Calculated properties

We ran r²SCAN+rVV10 on cubic InAs(110) with a tetragonal CuGaTe2(110) overlayer and found that its work of separation is 1.16 J/m², its shortest film–substrate distance is 2.35 Å and its interface dipole barrier is 0.0883 eV. When Ir(111) deposited on YOF(0001) is calculated with r²SCAN+rVV10 (remark: this method failed a lab check: a work of adhesion's change between two substrates), the work of separation is 0.550 J/m², the W_ad (capped at 2γ_metal) is 0.550 J/m² and the contact angle is 144 degrees. We ran r²SCAN+rVV10 on P-6m2 LiPd(0001) on P63/mmc Ru(0001), fit 3 and found that its work of separation is 3.86 J/m², its shortest film–substrate distance is 2.76 Å and its work function difference (film minus the substrate) is 0.100 eV. When tetragonal Zn3P2(001) with a 3C-Ag(100) overlayer is calculated with r²SCAN+rVV10 (remark: this method failed a lab check: work of separation), the work of separation is 1.02 J/m². We ran r²SCAN+rVV10 on cubic Sc2O3(110) with a rhombohedral KErTe2(10-14) overlayer and found that its work of separation is 0.979 J/m², its shortest film–substrate distance is 2.20 Å and its interface dipole barrier is 1.51 eV. When Sb(0001) on Ta-ended TaN(10−11) (tungsten carbide structure) is calculated with r²SCAN+rVV10, the work of separation is 1.95 J/m², the W_ad (capped at 2γ_metal) is 0.601 J/m², the contact angle is 0 degrees and the interlayer distance at the interface is 2.59 Å. When monoclinic PbTi3O7(100) with a TiO2(101) (I41/amd) overlayer is calculated with r²SCAN+rVV10, the work of separation is 0.974 J/m², the shortest film–substrate distance is 1.89 Å and the interface dipole barrier is 1.25 eV. We ran r²SCAN+rVV10 on F-43m CdTe(110) on Fd-3m Si(100), fit 2 and found that its work of separation is 1.16 J/m², its shortest film–substrate distance is 2.50 Å and its interface dipole barrier is -0.633 eV. We ran r²SCAN+rVV10 on CaFe2O4-type SrY2O4(001) with an orthorhombic Sr2Nb2O7(010) overlayer and found that its work of separation is 0.867 J/m², its shortest film–substrate distance is 2.39 Å and its interface dipole barrier is 0.101 eV. When palmierite-type Ba3V2O8(01-15) with a hexagonal Hf(0001) overlayer, coincidence cell 3 is calculated with r²SCAN+rVV10 (remark: this method failed a lab check: work of separation), the work of separation is 2.18 J/m². We ran r²SCAN+rVV10 on bixbyite Gd2O3(110) with a cubic SrTiO3(110) overlayer and found that its work of separation is 1.30 J/m², its shortest film–substrate distance is 2.20 Å and its interface dipole barrier is 1.89 eV. We ran r²SCAN+rVV10 on hexagonal MoSe2(0001) with a tetragonal MnF2(101) overlayer and found that its work of separation is 0.356 J/m², its shortest film–substrate distance is 2.95 Å and its interface dipole barrier is 0.412 eV. When Im-3m Na(110) on Pm-3n Nb3Sn(110), fit 2 is calculated with r²SCAN+rVV10, the work of separation is 1.22 J/m², the shortest film–substrate distance is 3.03 Å and the work function difference (film minus the substrate) is -1.81 eV. We ran r²SCAN+rVV10 on orthorhombic Ag2BaSnSe4(001) with a face-centered cubic Al(111) overlayer, coincidence cell 3 (remark: this method failed a lab check: work of separation) and found that its work of separation is 0.888 J/m². When rhombohedral Tl2O(0001) with a face-centered cubic Au(111) overlayer is calculated with r²SCAN+rVV10 (remark: this method failed a lab check: work of separation), the work of separation is 0.947 J/m². When hexagonal MoTe2(0001) with an orthorhombic RuAs2(010) overlayer is calculated with r²SCAN+rVV10, the work of separation is 0.418 J/m², the shortest film–substrate distance is 3.10 Å and the interface dipole barrier is 0.623 eV.